4H-SiC (#186), Be_Si–Be_Si complex, most stable configuration of each charge state / DD-r2SCAN (remark: not checked against measurements) / charge-state -1 relaxation volume, Fermi level pinned to the valence band edge: 0.1 Å³ / V_rel (q = -1, E_F = CBM): -0.4 Å³ / slope of defect formation energy vs. (001) biaxial tensile strain, charge state -1, Fermi level at VBM: 69 meV/% / strain derivative of the defect formation energy for uniaxial stress along [100] (tensile strain positive), charge state -1, E_F at the VBM, minimum over defect orientations: 10 meV/% / formation energy change per unit tensile strain under [100] uniaxial stress, highest value over orientations, q = -1, E_F at the valence band maximum: 55 meV/%